At the HSE06 on r²SCAN geometries level, an O atom (bonded to 3 Ga; 3.91 Å from the defect) at interstitial H (charge +1; as a hydroxyl; nearest metals Ga at 2.4 Å, Ga at 2.4 Å, Ga at 2.6 Å, Ga at 2.7 Å and Ga at 3.4 Å) in glassy Ga2O3 (remark: such values missed their lab check; a learned potential made the glass) shows a ¹⁷O quadrupolar coupling constant C_Q of 5.77 MHz.
At the PBEsol ΔSCF on r²SCAN+rVV10 geometries level, a surface Ga atom (bonded to 2 As, and to O of the adsorbate; 0.5 Å below the adsorbate-free surface's top heavy atom) beside reacted H2O2 (split into H2O (on Ga) and O (on As and Ga)) on bare, unpassivated (110) GaAs (at a coverage of 0.74/nm²) (remark: its lab check passed, but had no case like this; other products may be lower) shows a gallium 2p3/2 core-electron binding energy shift (ΔCEBE) from the same level in the substrate of 0.44 eV.
According to r²SCAN+rVV10, polar orthorhombic (Pca21) Hf0.5Zr0.5O2 ((011) film at +3% biaxial strain, one quasi-random Hf16Zr16O64 cell) has an average length of bonds to Hf of 2.142 Å.
According to r²SCAN, Σ5 (310)[001] symmetric tilt grain boundary of Cu3Au-type Al3Sc with substitutional Ta on Sc sites (solute coverage 0.95 atoms/nm²) has a nearest-neighbor Ta-Al distance (shortest) of 2.77 Å, a nearest-neighbor Ta-Sc distance (shortest) of 3.42 Å and a Δδ_n (normal expansion, relative to clean GB) of -0.02 Å.
According to HSE06 ΔSCF on r²SCAN+rVV10 geometries, a surface O atom (bonded to Si, and to Si of the adsorbate; 0.3 Å below the adsorbate-free surface's top heavy atom) beside the adsorbed product of the step O-SiH3* + H2O2 → O-SiH2(OOH)* + H2 (earlier: SiH3(NiPr2) binds at O-H and loses NiPr2 as HNiPr2) on α-cristobalite SiO2(101) surface with 4.9 single silanol groups per nm² (at a coverage of 0.61/nm²) (remark: its lab check passed, but had no case like this; the product may have lower forms) has an O 1s core-level binding energy (CLBE, from the surface's pre-adsorption vacuum level, aligned to one measured peak) of 538.01 eV and an oxygen 1s core-electron binding energy shift (ΔCEBE) from the same level in the substrate of 0.06 eV.
At the DLPNO-CCSD(T)/CBS//B3LYP-D4 plus ωB97M-V/SMD solvation level, the aqueous reaction HF + Si(OH)3(SiH2F) → SiH3F + SiF(OH)3 (undissociated molecules at 1 mol/L in pure water, no explicit solvent) (remark: checked against only a few measurements; the continuum hydrates HF too weakly) shows a ΔG at 25 °C of -170.0 kJ/mol.
According to HSE06 on r²SCAN geometries, the recoil ejection of SiH from the surface of β-Si3N4(0001) with 6.0 Si-H and 6.0 NH per nm² (kick along the outward normal to the group SiH as a whole, which has 3 Si-N bonds to the surface and whose Si lies 1.16 Å below the highest atom, 1.50 nm² cell at 0 K) (remark: not checked against measurements) has a neutral SiH removal energy at frozen geometry of 13.46 eV.
According to rev-vdW-DF2, the dissociation of adsorbed SiClN(CH3)2 into adsorbed N(CH3)2 and SiCl on Ni/Si-terminated NiSi(010) (lattice parameters b < a < c) (remark: this method missed its lab check) has an activation barrier relative to the adsorbed reactant of 0.31 eV.
According to r²SCAN-D4/SMD//B3LYP-D4 with no outer waters, the aqueous conversion of [Hf(C2H3NO2)(OH)4]²⁻ (distorted octahedral, singlet, ligand bound by 1 O on N and 1 carbonyl O) to [Hf(C2H4NO2)(OH)5]²⁻ (octahedral, singlet, ligand bound by 1 O on N, protonated at amide N) (balanced by liquid water; ligand, in any protonation state: acetohydroxamate) (remark: not checked against measurements) has a Gibbs energy change under standard-state conditions at 25 °C of 8.6 kJ/mol.
At the rev-vdW-DF2 level, the band of the rock of CH3 bonded to Al (mixed with the rock of CH3 bonded to Al and Mo; the higher in wavenumber of 2 such; one mode per cell) at the reacting site after the step AlMe3 → AlMe2* + Me* on pristine Mo(110) (1.1 nm² supercell) (remark: such values missed their lab check in r2SCAN+rVV10; the product may have lower forms) shows a ν̃_harm of 672 cm⁻¹.
At the LAK + Landauer transport level, Cu substituting for Si at the Σ3 (112)[1-10] symmetric tilt grain boundary in fluorite CoSi2 (0.96 solute atoms per nm²) (remark: the same calculation in r2SCAN missed its lab check on pure metals' clean boundaries; may not be converged) shows a solute-induced increase in specific grain boundary resistance of 0.060 fΩ m², a resistance–area product (RA) of 1.86 fΩ m², a mean reflection coefficient for electrons of 60.0 % and a conductance per area from the Landauer formula of 0.3225 ×10¹⁵ S/m².
According to r²SCAN on HSE06 geometries, the Zr–Y complex (Zr(Hf)–Y(Hf)) in polar orthorhombic HfO2 (space group Pca21) (charge +1, spin 1, about C1 symmetry, nucleus: O with 3 Hf at 2.06 to 2.30 Å and 1 O at 2.31 Å, 2.81 Å from the atom with the most spin) (remark: the electron may be partly the host's own) has an eQV_zz/h at the ¹⁷O nucleus of -5.70 MHz and a Voronoi spin population of the atom of 0.356 electrons.